formula & method & remark & result \\
\hline
InVO4 (001) (Cmcm) deposited on BiScO3 (010) (Cc) & r²SCAN+rVV10 & - & work of separation 1.34 J/m²; shortest distance across 2.07 Å; interface dipole 0.676 eV \\
NaCl (100) (Fm-3m) deposited on PdSe2 (001) (Pbca) & r²SCAN+rVV10 & - & work of separation 0.224 J/m²; shortest distance across 3.17 Å; interface dipole -0.113 eV \\
Pt (111) (Fm-3m) deposited on HfO2 (111) (Fm-3m) & r²SCAN+rVV10 & this method failed a lab check: work of separation & work of separation 1.25 J/m² \\
SrZrN2 (10-14) (R-3m) deposited on Zr3N4 (101) (Pnma) & r²SCAN+rVV10 & - & work of separation 1.88 J/m²; shortest distance across 2.12 Å \\